Calculated properties

Within DFT-r2SCAN, a H interstitial in 2H-WSe2 (2H, exp. lattice constants, q = +1, D3h defect symmetry) is found to have an average distance between the defect H atom and 3 neighboring W atoms of 1.911 angstrom and a net integrated spin magnetization of 0 μB.